Simulation summary

Compound & Symmetry & System & Method & Remark & Result \\
\hline
amorphous In-Ga-Zn oxide (In:Ga:Zn = 2:1:2) & - & In atom (with a share of the trapped electrons; neighbours O at 2.16, 2.27, 2.27 and 2.36 Å; nearest metal In at 3.04 Å; 1.6 Å from the defect) at an O vacancy with one H 2.3 Å away (charge -1; as H on metal; the missing O was bonded to 2 In and 1 Zn; the metals nearest to the vacant site are In at 1.6 Å, In at 1.8 Å, Zn at 2.3 Å, Zn at 2.8 Å and Zn at 3.3 Å) & r2SCAN meta-GGA & a learned potential made the glass; metals trap two of the electrons, and in HSE06 such forms are almost never as stable as charge +1 & change in s-orbital occupation in the atomic sphere relative to the same atom in the defect-free structure 0.15 \\
anatase-phase TiO2 in which 1 In and 1 P replace Ti atoms in a cell of 16 formula units & - & lowest-energy configuration found, zero stress, space group Pm, axes of the ideal anatase cell with a ≤ b & DFT-LDA & not checked against measurements; the cell is polar, so this may be a frozen ferroelectric's response; includes local shifts around the defects & polarization estimated from nominal ionic charges 8.5 μC/cm² \\
the reaction Al(CH2CHCH2)(C2H5)2* → Al(CH2CHCH2)(C2H5)* + C2H5* on Al-terminated Ni2Al3(10-11) & - & - & rev-vdW-DF2 & the barrier may be too low, as DFT didn't follow the whole path & breaking Al-C bond distance at the TS 2.57 Å; absolute value of the transition-state imaginary frequency, frozen slab 48 1/cm; net QTAIM charge on the adsorbate in the transition state -2.24 e; change in forward activation energy on including zero-point energy -0.02 eV \\
Ge vacancy near the interface of pseudomorphic Si on Si0.75Ge0.25(001) & - & depth in Si0.75Ge0.25 = 7.5 Å relative to interface 1, first-shell neighbours 2×Ge, 2×Si & HSE06 hybrid DFT & one site in one model; this method missed its lab check & isotropic part of the 73Ge hyperfine tensor at the atom with the largest spin, charge state +1 -147.2 MHz \\
aminated monoclinic HfO2(001) bearing 3.8 μ-NH2 and 3.8 μ-OH per nm² & - & gain peak (mostly the O-H stretch of hydrogen-bonded OH bonded to two Hf) in the infrared difference spectrum (after less before, reacting groups only, field normal to the surface, 20 cm-1 line width) of the step N-H* + HfCl4 → N-HfCl3* + HCl, 1.1 nm² supercell & r2SCAN+rVV10 & such values missed their lab check in r2SCAN+rVV10; the product may have lower forms & harmonic vibrational frequency 2797 1/cm \\
(10-10)-oriented β-phase Si3N4, starting from a bare surface, with 13.6 adsorbed H per square nanometer & - & surface unit cell of 1.32 nm² & RPBE//r2SCAN+rVV10 & a rebuilt layer, which a real surface needn't reach & E_vac(modified) − E_vac(unmodified), each relative to the potential deep in the slab -1.58 eV \\
a 5-atom Re cluster on bare ZrN(100) & - & unreacted with the surface & DFT (PBEsol) & the same calculation in r2SCAN+rVV10 missed its lab check; the flat form isn't level & flat-lying to heaped or upright conversion energy -1.32 eV \\
an O vacancy with added 2 H near the interface of HfO2/SiO2 on Si0.75Ge0.25(001) strained to Si & - & 2.8 Å into the amorphous SiO2 from interface 1, the upper (001) face of Si0.75Ge0.25 against SiO2 & HISS & one site in one model; shallow levels aren't counted & lowest-energy charge state over the entire Si0.75Ge0.25 bandgap 0.00 e \\
interstitial Ge in amorphous La2O3 & - & Fermi level at the middle of the band gap & r2SCAN meta-GGA & not checked against measurements; a learned potential made the glass & lowest-energy charge state 2 e \\
O vacancy with added N near the SiO2/Si(001) interface (model 3) & - & at a depth of 0.4 Å in amorphous SiO2 from interface 1 & TASK & one site in one model; one charge is only metastable; the defect moves or rebonds away from this site; its rebonding leaves an atom further out short of a bond; the same calculation in HSE06 missed its lab check & thermodynamic transition level ε(0/-1) relative to the Si valence band maximum 1.27 eV \\
hexagonal ZnO (P63mc) in which Sc substitutes for 1.39% of the Zn (dopant concentration 5.9×10²⁰ cm⁻³) & - & periodic neutral impurities, r2SCAN lattice of the undoped host, spin-orbit coupling neglected & TASK on r2SCAN geometries & not checked against measurements & εF − εc for rigid undoped-host bands at matched electron concentration 0.789 eV; electronic density of states at EF from the undoped band structure, rigidly filled with the same number of conduction electrons 1.4e+21 per eV per cm³ \\
HfC & Fm-3m, cubic & vacancy-mediated migration of Ru, substitutional on the Hf site, paired with V_Hf & RPBE on r2SCAN geometries & not checked against measurements; a lower path may be missing; activation energies built on it missed their lab check & migration energy for three-dimensional diffusion 4.29 eV; highest transition-state energy among the impurity hops, referenced to the ground-state impurity–vacancy complex 3.49 eV \\